When Ba₂TiNbO₆ (Fm-3m, #225) is calculated with MACE-MPA-0 (machine-learned potential), the wavenumber of the lowest-lying optical phonon at the Brillouin zone centre (negative if imaginary) is 115.2 cm^-1.

We ran rVV10 on SiH₃I (Pmn2₁, #31) (at the lattice parameters of SiH₃Br) and found that its wavenumber of the lowest-lying optical phonon at the Brillouin zone centre (negative if imaginary) is 39.93 cm^-1.

We ran rVV10 on black phosphorus (P) (-2.25% [100] uniaxial strain, lateral dimensions fixed) and found that its wavenumber of the lowest-lying optical phonon at the Brillouin zone centre (negative if imaginary) is 125.4 cm^-1.

When In₂BiSbO₈ (Immm, #71) is calculated with MACE-MPA-0 (machine-learned potential), the wavenumber of the lowest-lying optical phonon at the Brillouin zone centre (negative if imaginary) is 76.44 cm^-1.

When Hf₂WTiSi₄ (Pmm2, #25) is calculated with MACE-MPA-0 (machine-learned potential) (remark: doubtful: it relaxed to a cell whose proportions differ from the given one's by over 8%), the wavenumber of the lowest-lying optical phonon at the Brillouin zone centre (negative if imaginary) is 57.71 cm^-1.

When BaAl₂O₄ (P6₃22, #182) (uniaxial [1-100] strain of -0.75%) is calculated with rigid-ion Morse (force field), the wavenumber of the lowest-lying optical phonon at the Brillouin zone centre (negative if imaginary) is 53.44 cm^-1.

We ran hybrid DFT (HSE06) on BaBi₂Al₂O₇ (R32, #155) (biaxially strained by +1.5% in the (0001) plane) and found that its wavenumber of the lowest-lying optical phonon at the Brillouin zone centre (negative if imaginary) is 33.68 cm^-1.

We ran DFT-PBEsol on BeCd₄S₅ (I-4, #82) (pressurized to 2 GPa) and found that its wavenumber of the lowest-lying optical phonon at the Brillouin zone centre (negative if imaginary) is 60.56 cm^-1, its ε_∞ (isotropic average) is 6.207, its long-wavelength index of refraction (isotropic average) is 2.491 and its birefringence Δn (n_e − n_o) is 0.010.

We ran DFT-PBEsol on Lu3C2 (P-3m1) and found that its wavenumber of the lowest-lying optical phonon at the Brillouin zone centre (negative if imaginary) is 52.18 cm^-1.

When L11 PtAg (R-3m) is calculated with DFT (r2SCAN), the wavenumber of the lowest-lying optical phonon at the Brillouin zone centre (negative if imaginary) is 74.30 cm^-1.

We ran PET-OMAD-S (machine-learned potential) on LaCo₂Ge₂ (I4/mmm, #139) and found that its wavenumber of the lowest-lying optical phonon at the Brillouin zone centre (negative if imaginary) is 96.14 cm^-1.

When Ge₃P₄ (P-43m, #215) is calculated with DFT-PBEsol, the wavenumber of the lowest-lying optical phonon at the Brillouin zone centre (negative if imaginary) is 96.80 cm^-1.